- α-cristobalite SiO2(101) with 4.9 single silanols per nm², band of the C-O stretch of O bonded to C and Hf (mixed with the Si-O stretch of O bonded to Hf and Si; the lower in wavenumber of 2 such; one mode per cell) at the reacting site after the step O-HfCl3* + iPrOH → O-HfCl2(OiPr)* + HCl (earlier: HfCl4 binds at O-H and loses Cl as HCl), 1.6 nm² cell: DFT-PBEsol (remark: not checked against measurements; another conformer than in r2SCAN+rVV10; the product may have lower forms) surface-normal component of the infrared intensity per cell 330 km/mol